r²SCAN run on amorphous InGaZnO4 of low density (5.53 g/cm³), Zn atom (neighbours O at 1.94, 1.99, 2.01 and 2.02 Å; nearest metal Zn at 2.92 Å; 2.48 Å from the defect) at interstitial H (charge 0; as H on metal; nearest metals Zn at 1.8 Å, Zn at 1.8 Å, Zn at 2.5 Å, Zn at 2.6 Å and Ga at 2.8 Å) (remark: a learned potential made the glass; the structure isn't a minimum in HSE06; the isotropic part lacks core polarization; this form is never the stable one in HSE06) finished: isotropic ⁶⁷Zn hyperfine coupling constant = -6.4 MHz, smallest-magnitude principal value of the ⁶⁷Zn hyperfine tensor = -5.5 MHz, ⁶⁷Zn HFC tensor principal value of intermediate magnitude = -6.4 MHz, zinc-67 principal hyperfine parameter A of largest magnitude = -7.2 MHz